{"formula": "Nb2PtAu intermetallic", "sg": "I4/mmm, #139", "xc": "r2SCAN", "calculated E_gap [eV]": 0.00}